Within DFT-r2SCAN, the CdSe(0001)–TaSi2 interface is found to have an interfacial energy γ of 1.55 J/m2. the Si(111)–Y2In interface was studied in DFT-r2SCAN, where its interfacial energy γ equals -0.22 J/m2. the ZnO(000-1)–CrB interface was studied in DFT-r2SCAN, where its interfacial energy γ equals 0.56 J/m2. the AlGaN2(000-1)–V3Si interface was studied in DFT-r2SCAN, where its interfacial energy γ equals 0.79 J/m2. Within DFT-r2SCAN, the Si(110)–Hf2Si interface, with As segregated at the interface is found to have an interfacial energy γ of 0.91 J/m2. Within DFT-r2SCAN, the 6H-SiC(000-1)–YH2 interface is found to have an interfacial energy γ of 1.45 J/m2. WN on ZnTe(001) was studied in DFT-r2SCAN, where its interfacial energy γ equals 0.30 J/m2. Within DFT-r2SCAN, Re on H-terminated diamond(110) is found to have an interfacial energy γ of 1.98 J/m2.